Calculations on α-CF4 (space group C2/c) (at 1.5 GPa) with r2SCAN+D3(BJ) (remark: doubtful) yield a harmonic average of the effective mass of holes over crystal directions of 6.693 m₀. Calculations on Ag₂AlGaSe₄ (space group No. 82) with DFT (LDA) yield a harmonic average of the effective mass of holes over crystal directions of 0.255 m₀. Calculations on chalcopyrite silver gallium telluride with GLLB-SC yield a harmonic average of the effective mass of holes over crystal directions of 0.145 m₀. Calculations on Al₂TeS₄ (space group No. 12) (applied [010]–[100] shear of +1.5%) with r2SCAN+D3(BJ) yield a harmonic average of the effective mass of holes over crystal directions of 0.922 m₀, an E_strain of 0.117 meV per atom and a tangential stress of 0.106 GPa.